LDA predicts that Cd6S2SeTe3 (Cm) (+2% biaxial strain in the (001) plane) has a hole conductivity effective mass (directional harmonic mean) of 0.167 m₀, an energy difference ΔE with respect to the unstrained lattice of 4.232 meV per atom and a mean in-plane normal stress in the tension-positive convention of 1.233 GPa.
LDA gives ordered Sc0.4In0.2Ga0.4N (R-3m) a hole conductivity effective mass (directional harmonic mean) of 0.744 m₀.
PBEsol gives Mg3CdO4 (Pm-3m) (+1% biaxial strain in the (001) plane) (remark: doubtful) a hole conductivity effective mass (directional harmonic mean) of 0.607 m₀.
r2SCAN+rVV10 gives ordered Sn0.5Ge0.5Se (Pmc21) a hole conductivity effective mass (directional harmonic mean) of 0.345 m₀.
PBEsol gives ordered Rb0.5Li0.5TaO3 (R32) (P = 5 GPa) a hole conductivity effective mass (directional harmonic mean) of 1.817 m₀.
GLLB-SC gives Cs2HgS2 (Pbam) a hole conductivity effective mass (directional harmonic mean) of 3.472 m₀.
GLLB-SC predicts that Rb4Si2GeCS2 (Cm) (+2.4% [100] uniaxial strain) (remark: doubtful) has a hole conductivity effective mass (directional harmonic mean) of 2.096 m₀.
PBEsol gives Na5InSe2S2 (P21) (-0.5% [001] uniaxial strain) a hole conductivity effective mass (directional harmonic mean) of 0.553 m₀, an energy difference ΔE with respect to the unstrained lattice of 0.041 meV per atom and a σ_uniaxial (tensile > 0) of -0.107 GPa.
r2SCAN gives Cd2HgS3 (P3m1) (+1% biaxial strain in the (0001) plane) a hole conductivity effective mass (directional harmonic mean) of 0.184 m₀.
PBE predicts that ordered Ga0.5In0.5N (Cm) (remark: doubtful: the gap is so narrow that the bands may be inverted) has a hole conductivity effective mass (directional harmonic mean) of 0.089 m₀.
LDA gives monoclinic ZrO2 (ε = +2% along [001], all other strain components zero) (remark: doubtful) a hole conductivity effective mass (directional harmonic mean) of 2.721 m₀.
mBJ gives Ba3HfSn2O9 (P4/mmm) a hole conductivity effective mass (directional harmonic mean) of 2.056 m₀.